Simulation summary

amorphous InGaZnO4 (cooled at 270 K/ps), Ga atom (bonded to 4 O at 1.79 to 1.90 Å), defect-free, quenched sample 3 by r2SCAN meta-GGA (remark: such values missed their lab check; a learned potential made the glass; the sign means little, as η is near 1) => ⁷¹Ga C_Q -17.1 MHz, quadrupolar asymmetry parameter η_Q 0.94